Calculated properties

r²SCAN run on amorphous InGaO_x (In/Ga = 2/1), 11 non-hydroxyl O atoms (those within 4 Å of the defect) at interstitial H (charge -1; as a hydroxyl; nearest metals Ga at 2.3 Å, Ga at 2.4 Å, In at 2.6 Å, In at 2.8 Å and Ga at 3.0 Å) (remark: not checked against measurements; a learned potential made the glass; it may ionize in a larger cell; metals trap two of the electrons, and in HSE06 such forms are almost never as stable as charge +1; includes a lasting rearrangement of the glass; without the cell's charged background, about 0.2 eV higher per unit of positive charge) finished: average defect-induced change in the initial-state O 1s binding energy of the same atoms = -0.02 eV
r²SCAN run on non-crystalline In–Ga–Zn oxide with [In]:[Ga]:[Zn] = 1:4:1, 21 non-hydroxyl O atoms (those within 4 Å of the defect) at an O vacancy holding two H (charge +2; as one H on metal and a hydroxyl; the missing O was bonded to 1 In, 1 Ga and 1 Zn; nearest metals Ga at 2.1 Å, Zn at 2.2 Å, In at 2.7 Å, Ga at 2.8 Å and Zn at 3.1 Å) (remark: not checked against measurements; a learned potential made the glass; without the cell's charged background, about 0.2 eV higher per unit of positive charge) finished: average defect-induced change in the initial-state O 1s binding energy of the same atoms = 0.26 eV
r²SCAN run on amorphous GaZnO_x (Ga/Zn = 5/1), 15 O atoms (those within 4 Å of the defect) at an O vacancy holding two H (charge 0; as two H on metals; the missing O was bonded to 2 Ga and 1 Zn; nearest metals Ga at 1.7 Å, Ga at 1.9 Å, Zn at 2.0 Å, Ga at 3.0 Å and Ga at 3.2 Å) (remark: not checked against measurements; a learned potential made the glass) finished: average defect-induced change in the initial-state O 1s binding energy of the same atoms = -0.10 eV
r²SCAN run on a-InGaZnO4, 13 O atoms (those within 4 Å of the defect) at an O vacancy holding one H (charge -1; as H on metal; the missing O was bonded to 1 In, 2 Ga and 1 Zn; nearest metals Zn at 1.9 Å, Ga at 1.9 Å, In at 2.5 Å, Ga at 2.9 Å and Ga at 3.1 Å) (remark: not checked against measurements; a learned potential made the glass; it may ionize in a larger cell; metals trap two of the electrons, and in HSE06 such forms are almost never as stable as charge +1; includes a lasting rearrangement of the glass; without the cell's charged background, about 0.2 eV higher per unit of positive charge) finished: average defect-induced change in the initial-state O 1s binding energy of the same atoms = -0.03 eV
r²SCAN run on amorphous Ga-Zn oxide (Ga:Zn = 1:5), 78 O atoms, defect-free, quenched sample 5 (remark: not checked against measurements; a learned potential made the glass) finished: O 1s XPS binding energy shift from the all-O average (initial-state approximation, mean of the 3 sites bonded to 2 Ga and 1 Zn) = 0.14 eV, O 1s XPS binding energy shift from the all-O average (initial-state approximation, mean of the 16 sites bonded to 1 Ga and 2 Zn) = -0.20 eV, O 1s XPS binding energy shift from the all-O average (initial-state approximation, mean of the 23 sites bonded to 1 Ga and 3 Zn) = 0.26 eV, O 1s XPS binding energy shift from the all-O average (initial-state approximation, mean of the 31 sites coordinated to 4 Zn) = -0.08 eV